First-principles data

1. Ta3O2(1 1 1) surface (space group P4/mmm, #123): DFT (r2SCAN) electron work function 4.0 eV
2. Mg2NiBeGe2 (space group P-4m2), (001) surface, no spin: DFT (r2SCAN) electron work function 3.8 eV
3. Lu2CN(1 1 0) surface (space group P4/mmm, #123): DFT (r2SCAN) electron work function 3.8 eV
4. MgAuAl (space group P4/nmm), (110) surface: DFT (r2SCAN) electron work function 4.2 eV
5. Au2Be(1 0 5) surface (space group I4/mmm, #139): DFT (r2SCAN) electron work function 5.0 eV
6. Cu3Ga3Al4(1 1 0) surface (space group Im-3m, #229): DFT (r2SCAN) electron work function 4.3 eV
7. LiAu2Sn(3 1 1) surface (space group Fm-3m, #225): DFT (r2SCAN) electron work function 4.3 eV
8. MoOsB4 (space group Pmma), (001) surface: DFT (r2SCAN) electron work function 4.8 eV
9. V3AlH(0 0 1) surface (space group P42/mnm, #136): DFT (r2SCAN) electron work function 4.0 eV
10. Pt5AgP(1 1 2) surface (space group P4/mmm, #123): r2SCAN+rVV10 electron work function 5.4 eV
11. Li4Ag3Se(1 9 1) surface (space group Cmcm, #63): DFT (r2SCAN) electron work function 3.5 eV
12. KBaCu2Sb2 (space group Pnnm), (010) surface: r2SCAN+rVV10 electron work function 1.4 eV